Computed values

OH-terminated amorphous HfO2 (6.7 OH nm⁻²), reaction [C4H9S]* + LaCp3 → C5H5* + [C4H9S]La(C5H5)2* (LaCp3 = tris(cyclopentadienyl)lanthanum) at a full inhibitor layer of butanethiol (bound by BuSH + OH* → C4H9S* + H2O; 3.3 per nm²), 1.19 nm² cell, gas at 10 Pa by transition-state theory on r2SCAN+rVV10 (remark: not checked against measurements; an unconfirmed saddle; in the adsorbed product the ligand only bridges to the surface; one patch of a glass that a learned potential made; the product can fall back, so it assumes a further step that takes 1 s; with estimated vibrations) → log10 of net reaction events per site per second at 150 °C, disregarding competing reactions -8.5, log10 of net reaction events per site per second at 250 °C, disregarding competing reactions -9.7, log10 of net reaction events per site per second at 350 °C, disregarding competing reactions -10.6
bare Cu(111), reaction C6H5S* + H2 → PhSH + H* at a full inhibitor layer of benzenethiol (bound by PhSH → C6H5S* + ½ H2; 5.4 per nm²), 1.48 nm² cell by rev-vdW-DF2//r2SCAN+rVV10 (remark: r2SCAN+rVV10 missed its lab check on layers' densities and losses) → reaction energy from the separated reactants to the adsorbed products 0.37 eV, net reaction energy with reactants and products at infinite separation 1.07 eV, E(separated products) − E(separated reactants), with the surface annealed 0.59 eV, product desorption energy 0.70 eV
(110) face of tungsten with a half monolayer of atomic oxygen adsorbed in threefold hollow positions (2×1 periodicity), reaction HfCl4 → HfCl3* + Cl* at a full inhibitor layer of aniline (bound by aniline → C6H6N* + ½ H2; 3.5 per nm²), 1.70 nm² cell, gas at 10 Pa by transition-state theory on rev-vdW-DF2//r2SCAN+rVV10 (remark: not checked against measurements; the product can fall back, so it assumes a further step that takes 1 s; the top may be a constrained point on the way into the layer; with estimated vibrations) → log10 of net reaction events per site per second at 150 °C, disregarding competing reactions -24.4, log10 of net reaction events per site per second at 250 °C, disregarding competing reactions -22.3, log10 of net reaction events per site per second at 350 °C, disregarding competing reactions -20.8
β-Si3N4(0001) with 6.0 Si-H and 6.0 NH per nm², reaction Si-H* + Hf(NMe2)4 → Si-NMe2* + HfH(NMe2)3 (Hf(NMe2)4 = tetrakis(dimethylamido)hafnium), 1.50 nm² cell, gas at 10 Pa by transition-state theory on r2SCAN+rVV10 (remark: this method missed its lab check on sticking probabilities; with estimated vibrations) → log10 of net reaction events per site per second at 150 °C, disregarding competing reactions -13.9, log10 of net reaction events per site per second at 250 °C, disregarding competing reactions -12.6, log10 of net reaction events per site per second at 350 °C, disregarding competing reactions -11.7, log10 of net reaction events per site per second at 450 °C, disregarding competing reactions -11.0
clean Pt(111), H2 adsorbed on a full inhibitor layer of pyridine (bound by pyridine → C5H4N* + ½ H2; 4.2 per nm²), 1.67 nm² cell by r2SCAN+rVV10 → supercell dipole moment change due to adsorption, positive when the positive end points to the vacuum -0.01 e Å, change in work function upon adsorption 0.01 eV, vibrational zero-point term in the adsorption energy 0.05 eV, harmonic adsorption entropy at 250 °C and 1 bar -68 J/(mol K)
amorphous MoO3 with 4.1 OH per nm² (a model of molybdenum's native oxide), carrying the product of O-H* + Mo(NMe2)4 → O-Mo(NMe2)3* + HNMe2, reaction Mo(NMe2)3* + H2 → MoH(NMe2)2* + HNMe2, 1.46 nm² cell by rev-vdW-DF2//r2SCAN+rVV10 (remark: not checked against measurements; a spin crossing wasn't calculated; includes a rearrangement of the surface; its electronic state is in doubt; one patch of a glass that a learned potential made; the precursor's own reaction is doubtful) → ΔE‡ (from the adsorbed state) 0.98 eV
OH-terminated amorphous InGaZnO4 (6.9 OH nm⁻²), MoF6 adsorbed, 1.16 nm² cell by r2SCAN+rVV10 (remark: a lower, reacted state exists; includes a rearrangement of the surface; one patch of a glass that a learned potential made; the slab has a lower form) → supercell dipole moment change due to adsorption, positive when the positive end points to the vacuum -0.74 e Å, vibrational zero-point term in the adsorption energy 0.06 eV, harmonic adsorption entropy at 250 °C and 1 bar -189 J/(mol K)
OH-terminated amorphous TiO2 (4.1 OH nm⁻²), reaction O-H* + Mo(C6H6)2 → O-Mo(C6H6)(C6H6·H)*, 1.46 nm² cell by HSE06-D3(BJ)//r2SCAN+rVV10 (remark: r2SCAN+rVV10 missed its lab check on barriers; a lower path may exist; an electron probably moves on adsorption; one patch of a glass that a learned potential made; the adsorbed molecule is an ion; the path was followed in a higher electronic state) → ΔE‡ (from the adsorbed state) 1.46 eV
clean TiN(100) surface, reaction [C6H6O3P]* + Ru(tmm)(CO)3 → [C6H6O3P]Ru(tmm)(CO)2* + CO (Ru(tmm)(CO)3 = tricarbonyl(trimethylenemethane)ruthenium) at a full inhibitor layer of phenylphosphonic acid (bound by PhPO3H2 → PC6H6O3* + ½ H2; 4.5 per nm²), 1.78 nm² cell, gas at 10 Pa by transition-state theory on rev-vdW-DF2//r2SCAN+rVV10 (remark: not checked against measurements; from a constrained structure, not a true saddle; its electronic state is in doubt; the final products' energy is unknown; with estimated vibrations) → log10 of net reaction events per site per second at 150 °C, disregarding competing reactions -67.8, log10 of net reaction events per site per second at 250 °C, disregarding competing reactions -55.3, log10 of net reaction events per site per second at 350 °C, disregarding competing reactions -46.8
disordered RuO2 layer on Ru(0001), with 3.8 OH per nm² (a model of ruthenium's native oxide), reaction O-H* + WF6 → O-WF5* + HF, 1.57 nm² cell, gas at 10 Pa by transition-state theory on rev-vdW-DF2//r2SCAN+rVV10 (remark: this method missed its lab check on sticking probabilities; a lower path may exist; includes a rearrangement of the surface; its electronic state is in doubt; one patch of a glass that a learned potential made; other bonds change too) → log10 of net reaction events per site per second at 150 °C, disregarding competing reactions -0.8
bare W(110) versus hydroxylated hexagonal La2O3(0001), with 10.0 OH per nm², initial uptake of tetrakis(dimethylamido)hafnium with no inhibitor, precursor at 10 Pa by transition-state theory on rev-vdW-DF2//r2SCAN+rVV10 (no better than guessing on published processes) (remark: this method missed its lab check on sticking probabilities; first steps on ideal surfaces, not a film's selectivity; the slab has a lower form; this approach missed its lab check on selectivity; uptake on W(110) may be too high) → log10 of the uptake rate ratio of W(110) to La2O3 at 150 °C 0.0, log10 of the uptake rate ratio of W(110) to La2O3 at 250 °C 0.1, log10 of the uptake rate ratio of W(110) to La2O3 at 350 °C 1.4
methylated amorphous SiO2 (a model of SiOCH), with 2.8 Si-CH3 and 1.4 OH per nm², carrying the product of O-H* + MoCp2H2 → O-MoH2(C5H5)* + CpH, reaction MoH2(C5H5)* + H2 → MoH3* + CpH, 1.45 nm² cell, gas at 10 Pa by transition-state theory on rev-vdW-DF2//r2SCAN+rVV10 (remark: not checked against measurements; a higher saddle may lie on the way; an unconfirmed saddle; one patch of a glass that a learned potential made; the slab may have a lower form) → Arrhenius activation energy referenced to the adsorbed state at 250 °C 0.74 eV, base-10 logarithm of the unimolecular rate constant from the adsorbed state in s⁻¹ at 250 °C 5.5, log10 γ (γ = reaction probability per collision) at 250 °C -27.9